When Ti₅TaRu₆ intermetallic in No. 65 ((100)-plane biaxial strain: -3%) is calculated with SCAN, the average DOS within approximately ±0.4 eV of the Fermi level is 0.410 states/eV per atom.